| formula | space group | theory | result |
|---|---|---|---|
| monoclinic sodium magnesium uranium selenide (Na₂MgUSe₄) | P2/m | r2SCAN+rVV10 | magnetization 0.12 T |
| orthorhombic Sc₆Co₅Pt intermetallic | Cmmm | DFT-r2SCAN | magnetization 0.10 T; spin polarisation P(EF) 37 % |